Simulation summary

* MoC electrode on the HfO2/SiO2 bilayer (1.8 nm/0.4 nm) with 3 N at the O plane and 1 Al at the cap plane: VASP (PBE) threshold voltage 0.112 V, base-10 logarithm of the gate leakage current density -1.30 A/cm², metal gate EWF 4.30 eV
* TiN/HfO2/SiO2 (t_HfO2 = 1.9 nm, t_SiO2 = 0.7 nm, 2 Zr at cap plane, 3 N at O plane, 4 Mo at contact plane): drift-diffusion with the PBEsol barrier (HSE06 oxide band edges) threshold voltage 0.440 V, 2D carrier density in the channel 3.69 10¹²/cm²
* NbN on 1.4 nm HfO2 and 0.8 nm SiO2, cap plane with 1 Sc, oxygen plane with 3 N, contact plane with 4 W, second plane with 4 C: VASP (PBE) threshold voltage 0.289 V, base-10 logarithm of the gate leakage current density -2.63 A/cm², 2D carrier density in the channel 6.09 10¹²/cm², metal gate EWF 4.49 eV
* TiC-gated stack of 2.1-nm-thick HfO2 on 0.7-nm-thick SiO2 with 3 atoms removed from the oxygen plane and 4 from the contact plane: VASP (PBE) threshold voltage 0.858 V, base-10 logarithm of the gate leakage current density -10.4 A/cm², 2D carrier density in the channel 0.0016 10¹²/cm², metal gate EWF 5.07 eV
* VN on 2.8 nm HfO2 and 0.4 nm SiO2: our DFT code (LDA) threshold voltage -0.483 V, base-10 logarithm of the gate leakage current density -2.77 A/cm², metal gate EWF 3.72 eV, work of separation 3.28 J/m²
* WC/HfO2 (2.8 nm)/SiO2 (0.4 nm): our DFT code (r²SCAN) threshold voltage -0.172 V, base-10 logarithm of the gate leakage current density -4.36 A/cm², metal gate EWF 4.03 eV
* TaC on 2.1 nm HfO2 and 0.5 nm SiO2, oxygen plane with 3 N, contact plane with 3 Ru: drift-diffusion with the PBEsol/HSE06 barrier threshold voltage 0.276 V
* NbC/HfO2 (2.15 nm)/SiO2 (0.4 nm) gate stack with 1 Al in the cap plane, 3 vacancies in the oxygen plane, 4 vacancies in the contact plane and 2 N in the second plane: our DFT code (PBE) threshold voltage 0.487 V, base-10 logarithm of the gate leakage current density -4.67 A/cm², 2D carrier density in the channel 3.83 10¹²/cm², metal gate EWF 4.68 eV, work of separation 8.17 J/m²
* high-k/metal gate stack of HfN, 1.8 nm HfO2 and 0.7 nm interfacial SiO2 with 1 Zr at the cap plane, 3 atom(s) missing from the O plane and 4 missing from the contact plane: drift-diffusion with the PBEsol/HSE06 barrier threshold voltage -0.260 V, 2D carrier density in the channel 15.6 10¹²/cm²
* ZrN/HfO2 (2.3 nm)/SiO2 (0.7 nm) gate stack with 2 Al in the cap plane, 3 vacancies in the oxygen plane, 4 vacancies in the contact plane and 3 O in the second plane: our DFT code (LDA) threshold voltage -0.0192 V, base-10 logarithm of the gate leakage current density -4.62 A/cm², metal gate EWF 4.19 eV, work of separation 6.59 J/m²